First-principles data

1. wurtzite GaN, nitrogen vacancy neighboring a scandium atom occupying a gallium lattice site, charge +2, spin 1/2, about Cs symmetry, nucleus: Ga with 4 N at 1.93 to 2.04 Å, 5.13 Å from the atom with the most spin: r2SCAN on HSE06 geometries C<sub>Q</sub>(⁶⁹Ga) 24.1 MHz, spin density integrated over the atom's Voronoi cell 0.004 electrons